First-principles data

With HSE06 hybrid DFT, we obtain for Sn replacing Ga, plus added H, near the interface of an amorphous HfO2 layer on amorphous InGa3Zn2O8 (6.3 Å into the amorphous InGa3Zn2O8 from interface 1) (remark: one site in one model; not checked against measurements) a binding energy (positive if bound) relative to interstitial H 4.9 Å into the amorphous InGa3Zn2O8 (Fermi level at the VBM of amorphous InGa3Zn2O8) of -0.31 eV, a binding energy (positive if bound) relative to interstitial H 4.9 Å into the amorphous InGa3Zn2O8 (Fermi level at mid-gap of amorphous InGa3Zn2O8) of -0.31 eV and a binding energy (positive if bound) relative to interstitial H 4.9 Å into the amorphous InGa3Zn2O8 (Fermi level at the CBM of amorphous InGa3Zn2O8) of -0.31 eV.